Simulation summary

r2SCAN+rVV10 predicts that the reaction MoO2Cl2 → MoO2Cl* + Cl* on bare TiN(100) surface (lateral cell area: 1.16 nm²) has a Bader partial charge on the reacting Ti atom in the transition-state structure of 1.86 e, a Bader partial charge on the reacting Mo atom in the transition-state structure of 1.70 e and a Bader partial charge on the reacting Cl atom in the transition-state structure of -0.72 e.